DFT-r2SCAN run on BaAsH [R3m] finished: mean electron effective mass = 0.42 electron masses
TASK run on monoclinic As₄SeS₃Br₄ [Cm, No. 8] finished: mean electron effective mass = 0.58 electron masses
DFT-PBEsol run on orthorhombic Ag₂MgGeS₂Se₂ [Fmm2, No. 42] finished: mean electron effective mass = 0.09 electron masses
TASK run on Sr6As3P [Cm] finished: mean electron effective mass = 0.43 electron masses
DFT-r2SCAN run on trigonal Ge₃S₂Te [P3̄m1, No. 164] (remark: doubtful: the gap is so narrow that the bands may be inverted) finished: mean electron effective mass = 0.08 electron masses
DFT (LDA) run on Pb2CdS3 [P-3m1] (remark: doubtful) finished: mean electron effective mass = 0.24 electron masses
DFT (LDA) run on monoclinic Pb₂TiF₈ [C2/m, No. 12] (remark: doubtful) finished: mean electron effective mass = 3.48 electron masses
rVV10 run on TeAsBr [P3m1] finished: mean electron effective mass = 0.27 electron masses
DFT-r2SCAN run on trigonal MgPb₂Se₃ [P3̄m1, No. 164], +2.4% biaxial (0001) strain at constant perpendicular cell length (remark: doubtful) finished: mean electron effective mass = 0.17 electron masses
DFT (LDA) run on tetragonal Ga₅P₄As [I4̄m2, No. 119] finished: mean electron effective mass = 0.09 electron masses
DFT-r2SCAN run on cubic Ba₂SrSO₆ [Fm3̄m, No. 225] finished: mean electron effective mass = 0.51 electron masses
DFT (LDA) run on rhombohedral Ge₅SSe₃Te [R3m, No. 160] finished: mean electron effective mass = 0.13 electron masses